Calculated properties

## Ge2SiSe3 (Cm, no. 8)
r2SCAN+rVV10 results
D_calc: 5.09 g/cc
energy above the lowest-energy combination of other phases: 238 meV per atom
crystal binding energy relative to isolated atoms: 3.60 eV per atom

## WRuLiO6 (P-42_1m, no. 113)
r2SCAN+U results
ΔHf: -1.8 eV per atom

## In(OH)3 (Cc)
r2SCAN+rVV10 results
net spin moment: 0.0 μ_B/atom

## ThGd2O2N2 (R-3m, no. 166)
DFT (r2SCAN) results
max. atomic moment: 6.84 Bohr magnetons
saturation magnetic polarisation Js: 0.00 T
E(lowest non-FM order) − E(FM): -4 meV per magnetic atom

## U2BN (P21/m)
DFT (r2SCAN) results
average volume per atom: 14 A^3/atom

## BaCu2Si2 (I4/mmm)
DFT-PBE results
D_calc: 5.59 g/cc
energy above the lowest-energy combination of other phases: 58 meV per atom
crystal binding energy relative to isolated atoms: 3.87 eV per atom
total DOS at the Fermi energy: 0.42 per eV per atom

## BGGSe (P1, no. 1)
r2SCANh results
average volume per atom: 27 A^3/atom

## TaTlN2 (R-3m, no. 166)
hybrid DFT (HSE06) results
calculated band gap Eg: 0.5 eV

## nickel germanate (Fd-3m, no. 227)
r2SCAN+U results
ΔHf: -1.6 eV per atom

## Ni2Li3F10 (P2, no. 3)
r2SCAN+U results
D_calc: 3.36 g/cc
total DOS at the Fermi energy: 0.037 per eV per atom

## Rh2SbTe2 (C2/m, no. 12)
r2SCAN+rVV10 results
ΔHf: -0.4 eV per atom

## NaSr2ScSe4 (Cmmm)
DFT (r2SCAN) results
ΔHf: -2.0 eV per atom

## LiB2 (P6/mmm)
DFT (r2SCAN) results
ΔHf: 0.0 eV per atom

## A15 vanadium-gallium, treated as non-magnetic
DFT-PBE results
shear modulus μ: 16 GPa
Young's modulus: 47 GPa

## CoHfF6 (R-3m)
r2SCAN+U results
D_calc: 4.46 g/cc

## trirutile WTaLiO6
DFT (r2SCAN) results
ΔHf: -2.7 eV per atom